Calculated properties

## moissanite-6H (SiC), started as P63mc (form 2)
PBEsol results
total-energy difference E − E_P3m1: -534.5 meV per atom